1. Ti2Co2GeSi (P-6, hexagonal): PET-OMat-S (machine-learned potential) elastic constant C44 106.4 GPa, Poisson's ratio from the Hill-averaged bulk and shear moduli 0.288, aggregate compressional wave velocity V_P 6.595 km/s, transverse sound velocity v_t of the polycrystalline aggregate 3.598 km/s, θ_D^el 503.4 K
2. Cu2SnGeO6 (R3, rhombohedral): SevenNet-l3i5+D3(BJ) (machine-learned potential) elastic constant C44 34.67 GPa
3. PbSiGe2 (P-4m2, tetragonal), in the unit cell of SnSiGe2: PET-OMAD-S (machine-learned potential) elastic constant C44 29.79 GPa
4. TaNbC2 (P4/mmm, tetragonal): PET-OMat-S (machine-learned potential) elastic constant C44 130.4 GPa, Poisson's ratio from the Hill-averaged bulk and shear moduli 0.266, aggregate compressional wave velocity V_P 6.922 km/s, transverse sound velocity v_t of the polycrystalline aggregate 3.910 km/s, θ_D^el 576.6 K
5. HgGaTe2 (R-3m): PET-OMat-S (machine-learned potential) elastic constant C44 8.10 GPa, Poisson's ratio from the Hill-averaged bulk and shear moduli 0.375, aggregate compressional wave velocity V_P 2.780 km/s, transverse sound velocity v_t of the polycrystalline aggregate 1.244 km/s, θ_D^el 138.2 K
6. GaAl3O6 (R-3, rhombohedral): SevenNet-l3i5 (machine-learned potential) elastic constant C44 77.20 GPa, Poisson's ratio from the Hill-averaged bulk and shear moduli 0.245, aggregate compressional wave velocity V_P 8.667 km/s, transverse sound velocity v_t of the polycrystalline aggregate 5.037 km/s, θ_D^el 783.5 K
7. TaSiC2 (P3m1, trigonal): PET-OMat-S (machine-learned potential) elastic constant C44 39.61 GPa
8. Cd3HgSTe3 (P3m1): PET-OMat-S (machine-learned potential) elastic constant C44 12.22 GPa
9. Al4PAs3 (R3m, rhombohedral): GFN1-xTB (tight binding) elastic constant C44 25.78 GPa, Poisson's ratio from the Hill-averaged bulk and shear moduli 0.306, hardness (Vickers, empirical estimate) 4.551 GPa, aggregate compressional wave velocity V_P 5.554 km/s, transverse sound velocity v_t of the polycrystalline aggregate 2.934 km/s, θ_D^el 350.9 K
10. Li2MgPb (P63/mmc, hexagonal): PET-MAD-S 1.6 (machine-learned potential) elastic constant C44 13.34 GPa, Poisson's ratio from the Hill-averaged bulk and shear moduli 0.208, aggregate compressional wave velocity V_P 3.549 km/s, transverse sound velocity v_t of the polycrystalline aggregate 2.154 km/s, θ_D^el 250.6 K
11. Ba2NbZrO6 (P4/mmm, tetragonal): MACE-MPA-0 (machine-learned potential) elastic constant C44 63.71 GPa
12. BaScBO3F2 (P-62c, hexagonal): SevenNet-0 (machine-learned potential) elastic constant C44 27.60 GPa